| formula | system | functional | remark | share of O in the valence band edge | share of Nb in the conduction band edge | share of Zr in the conduction band edge | share of O in the conduction band edge |
|---|---|---|---|---|---|---|---|
| perovskite SrZrO3 with 1 Al for Zr and 1 Nb for Zr in 8 formula units | lowest arrangement found, stress-free, space group P-1 | r²SCAN+rVV10 | not checked against measurements | 0.96 | 0.57 | 0.27 | 0.13 |